crystal	symmetry	method	ε(0)
Gd6MoO12	R-3	r²SCAN and HSE06	29
NiO6TeTi	P-31c	r²SCAN+U and HSE06	15
MnZr(BO3)2	R-3	r²SCAN+U and HSE06	13
F5O7V6	P1	r²SCAN+U and HSE06	16
MnMoN2	Pbcm	r²SCAN and PBEsol+U	30
RbAg2FeV2O8	P-3	r²SCAN+U and HSE06	12
BaO3Se	P2_1/m	r²SCAN	9
cubic K2O3Sn2	-	r²SCAN	9
CoO8P2Sr	C2/m	r²SCAN+U and HSE06	13
GeI2La2	R-3m	r²SCAN and r²SCAN+rVV10	26
Mo2Se2Te4W	P3m1	r²SCAN and r²SCAN+rVV10	14
F4MnSb	I4_1/amd	r²SCAN+U and HSE06	28
K2SrCdSb2	Pmc21	r²SCAN and r²SCAN+rVV10	14
Ba6Ni5O15	R32	PBEsol+U	20
TlH2PO3	Pna21	r²SCAN	8
As2K4Zn	R-3m	r²SCAN and r²SCAN+rVV10	8